Calculated properties

alpha-GaPO₄ (space group P3₁21), +2.4% (0001) biaxial strain, out-of-plane dimension fixed
functional: SevenNet-0 (machine-learned potential)
strain energy: 3.558 meV per atom
mean biaxial stress (tension positive): 1.668 GPa

CuBiOTe (space group P4/nmm), uniaxially strained by -3% along [001]
functional: PET-OMAD-S (machine-learned potential)
strain energy: 3.028 meV per atom
uniaxial stress (+ tensile, − compressive): -1.635 GPa